First-principles data

Within rev-vdW-DF2, MoOBr2* → MoBr2* + O* on Mo(111) is found to have a breaking Mo-O bond distance at the TS of 2.88 Å, an abs(ν_imag) at the TS, rigid slab of 109 cm-1, a net Bader charge of the adsorbate at the transition state of -1.75 e and a ΔZPE‡ (forward) of -0.03 eV.